1. TiFeGa (#189): DFT-r2SCAN shortest Fe–Ga bond length 2.55 angstrom, shortest Ti–Fe bond length 2.65 angstrom
2. RbK2CdBr5 (I4/mcm): r2SCAN+rVV10 shortest Cd–Br bond length 2.58 angstrom, shortest K–Br bond length 3.21 angstrom, shortest Rb–Br bond length 3.69 angstrom
3. Sc₃Pt₅ (#65): DFT-r2SCAN shortest Sc–Pt bond length 2.69 angstrom
4. Y4MnGa12 (Im-3m): DFT-r2SCAN shortest Mn–Ga bond length 2.51 angstrom, shortest Ga–Ga bond length 2.79 angstrom, shortest Y–Ga bond length 3.03 angstrom